BeMgCd2Se4 in P-42m, No. 111 by MACE-MPA-0 (machine-learned potential) -> modulus of rigidity (Hill average) 19.24 GPa, Hill-averaged Young's modulus 51.05 GPa, stiffness matrix element C11 65.02 GPa, stiffness matrix element C12 41.05 GPa, stiffness matrix element C13 40.83 GPa, stiffness matrix element C33 65.53 GPa
SrCaNI in R3m, No. 160 by PET-MAD-S 1.6 (machine-learned potential) -> modulus of rigidity (Hill average) 31.47 GPa, Hill-averaged Young's modulus 77.68 GPa, stiffness matrix element C11 98.15 GPa, stiffness matrix element C12 33.05 GPa, stiffness matrix element C13 20.69 GPa, stiffness matrix element C33 94.32 GPa
ZrGe2O6 in P-31m by MACE-MPA-0 (machine-learned potential) -> modulus of rigidity (Hill average) 101.6 GPa, Hill-averaged Young's modulus 258.8 GPa, stiffness matrix element C11 345.9 GPa, stiffness matrix element C12 140.7 GPa, stiffness matrix element C13 125.2 GPa, stiffness matrix element C33 259.5 GPa
CTiV in P3m1, No. 156, 1 + 1 superlattice by GFN1-xTB (tight binding) (remark: doubtful: the cell is unstable against strain in DFT) -> modulus of rigidity (Hill average) 79.88 GPa, Hill-averaged Young's modulus 206.0 GPa, isotropic Poisson ratio (VRH) 0.290, vL (polycrystal) 7.047 km/s, isotropic aggregate VS 3.835 km/s, θD from the mean sound velocity 567.7 K
Sr2AgO4 in I4/mmm, No. 139 by MACE-MPA-0 (machine-learned potential) -> modulus of rigidity (Hill average) 44.18 GPa, Hill-averaged Young's modulus 114.9 GPa, stiffness matrix element C11 156.3 GPa, stiffness matrix element C12 47.74 GPa, stiffness matrix element C13 66.50 GPa, stiffness matrix element C33 204.8 GPa
ScPt2Ni in P4/mmm, No. 123 by SevenNet-l3i5 (machine-learned potential) -> modulus of rigidity (Hill average) 68.34 GPa, Hill-averaged Young's modulus 183.1 GPa, stiffness matrix element C11 262.1 GPa, stiffness matrix element C12 157.6 GPa, stiffness matrix element C13 150.7 GPa, stiffness matrix element C33 267.0 GPa
Cu2GaScTe4 in I-4, No. 82 by MACE-MPA-0 (machine-learned potential) -> modulus of rigidity (Hill average) 12.42 GPa, Hill-averaged Young's modulus 34.10 GPa, stiffness matrix element C11 53.70 GPa, stiffness matrix element C12 38.82 GPa, stiffness matrix element C13 39.90 GPa, stiffness matrix element C33 57.13 GPa
RbMgSb in P4/nmm, No. 129 by PET-MAD-S 1.6 (machine-learned potential) -> modulus of rigidity (Hill average) 14.90 GPa, Hill-averaged Young's modulus 36.57 GPa, stiffness matrix element C11 51.53 GPa, stiffness matrix element C12 6.24 GPa, stiffness matrix element C13 13.08 GPa, stiffness matrix element C33 34.63 GPa
Be2Si2As3P in C2 by PET-OMat-S (machine-learned potential) -> modulus of rigidity (Hill average) 58.29 GPa, Hill-averaged Young's modulus 140.6 GPa, highest Gamma-point phonon wavenumber of the calculated cell 566.0 1/cm, ΔH_mix relative to BeSiP2 (I-42d) and BeSiAs2 (I-42d) 4.605 meV/atom, isotropic Poisson ratio (VRH) 0.206, vL (polycrystal) 6.554 km/s
ZrOsIrAl in F-43m by PET-OMAD-S+D3(BJ) (machine-learned potential) -> modulus of rigidity (Hill average) 114.2 GPa, Hill-averaged Young's modulus 294.9 GPa, stiffness matrix element C11 368.6 GPa, stiffness matrix element C12 168.7 GPa, stiffness matrix element C44 124.9 GPa, isotropic Poisson ratio (VRH) 0.291
NaGaSi in P63/mmc, No. 194 by SevenNet-l3i5 (machine-learned potential) -> modulus of rigidity (Hill average) 15.40 GPa, Hill-averaged Young's modulus 40.85 GPa, stiffness matrix element C11 113.7 GPa, stiffness matrix element C12 52.99 GPa, stiffness matrix element C13 13.47 GPa, stiffness matrix element C33 37.38 GPa
HgMg4Se2Te3 in R3m, No. 160 by SevenNet-0 (machine-learned potential) -> modulus of rigidity (Hill average) 13.58 GPa, Hill-averaged Young's modulus 36.55 GPa, stiffness matrix element C11 59.75 GPa, stiffness matrix element C12 29.88 GPa, stiffness matrix element C13 27.36 GPa, stiffness matrix element C33 67.37 GPa
Ir4Co in R-3m, No. 166 by PET-OMat-S (machine-learned potential) -> modulus of rigidity (Hill average) 188.1 GPa, Hill-averaged Young's modulus 465.4 GPa, stiffness matrix element C11 587.4 GPa, stiffness matrix element C12 168.6 GPa, stiffness matrix element C13 141.7 GPa, stiffness matrix element C33 578.4 GPa
Pt2Ag3 in R-3m, No. 166 by PET-OMat-S (machine-learned potential) -> modulus of rigidity (Hill average) 47.90 GPa, Hill-averaged Young's modulus 129.2 GPa, stiffness matrix element C11 245.7 GPa, stiffness matrix element C12 105.6 GPa, stiffness matrix element C13 91.02 GPa, stiffness matrix element C33 219.1 GPa
SrCu3Si2 in P6/mmm, No. 191 by SevenNet-0 (machine-learned potential) -> modulus of rigidity (Hill average) 30.50 GPa, Hill-averaged Young's modulus 83.47 GPa, stiffness matrix element C11 131.0 GPa, stiffness matrix element C12 82.24 GPa, stiffness matrix element C13 88.51 GPa, stiffness matrix element C33 187.5 GPa
In3GaTe2S2 in Cm, No. 8 by rVV10 -> modulus of rigidity (Hill average) 11.07 GPa, Hill-averaged Young's modulus 28.88 GPa, highest Gamma-point phonon wavenumber of the calculated cell 271.1 1/cm, isotropic Poisson ratio (VRH) 0.305